ordered RhSbSe$_{0.25}$S$_{0.75}$ (No. 146), +1.5% biaxial strain parallel to (0001) | HSE | lattice constant a: 8.725 Å | lattice constant c: 10.32 Å | density: 7.863 g/cm³ | mean distance to the nearest neighbour: 2.489 Å | shortest distance from Sb to its first shell of neighbours: 2.509 Å | longest distance from Sb to its first shell of neighbours: 2.602 Å
Se2S (P1) | N12-SX | calculated smallest direct gap: 2.533 eV
Nb$_{3}$Co$_{4}$Ge$_{4}$ (No. 71) | AM05 | calculated band gap: 0.00 eV
Ni$_{2}$SnSb (No. 187), (11-20) plane strained biaxially by +2.25%, remaining dimensions unchanged | PBEsol+DMFT | largest lasting moment of a d shell in the paramagnet: 0.052 μB | largest instantaneous moment of a d shell: 0.971 μB | mass enhancement of the quasiparticles: 1.266
Fr9Bi2Sb (Immm) | HSE | volume: 54.8 Å³ per atom
BaAg$_{2}$As$_{2}$ (No. 139), under 1 GPa | GGA-PBEsol | density of states within about 0.2 eV of the Fermi level: 0.401 states/eV per atom
ScInGa$_{2}$Se$_{6}$ (No. 44) | r²SCAN | density: 5.097 g/cm³ | mean distance to the nearest neighbour: 2.540 Å | lattice constant a: 4.033 Å | lattice constant b: 35.17 Å | lattice constant c: 7.102 Å | mean distance from the Se site to its first shell of neighbours: 2.700 Å
CsCl-type MgY | MACE-MPA-0 (machine-learned potential) | shear modulus (Hill average): 28.00 GPa | Young's modulus (Hill average): 69.06 GPa | elastic constant C11: 62.91 GPa | elastic constant C12: 33.29 GPa | elastic constant C44: 42.83 GPa | Poisson's ratio (Hill average): 0.233 [observed: shear modulus 26.8 GPa (Voigt average from measured stiffnesses), C11 53.3 GPa, C12 36.4 GPa, C44 39 GPa]